Computed values

gaseous Fe(CO)4(PMe3)⁺, doublet, cation of: tetracarbonyl(trimethylphosphine)iron; ωB97X-D3(BJ); minimum center–ligand bond length r(Fe–C): 1.857 Å; longest center-to-ligand Fe–C distance: 1.883 Å; iron–phosphorus distance: 2.269 Å; smallest C–Fe–C bond angle: 91 degrees; widest C–Fe–C angle: 163 degrees; θ_min(C–Fe–P): 87 degrees